Calculated properties

ordered SrTa<sub>0.5</sub>Nb<sub>0.5</sub>O<sub>3</sub> (Fm-3m, #225) by DFT (r2SCAN) → shear modulus 89.5 GPa, elastic modulus 233 GPa, Poisson coefficient 0.30, ρ<sub>calc</sub> 6.88 g cm⁻³, bulk modulus (K) 193 GPa, universal anisotropy factor A<sub>U</sub> 0.87
Ba<sub>2</sub>CeNpS<sub>6</sub> (P2<sub>1</sub>/c, #14) by r²SCAN+rVV10 → average volume of barium atoms by Bader partitioning 27.5 Å^3, average volume of cerium atoms by Bader partitioning 18.2 Å^3, average volume of neptunium atoms by Bader partitioning 18.7 Å^3, average volume of sulfur atoms by Bader partitioning 31.3 Å^3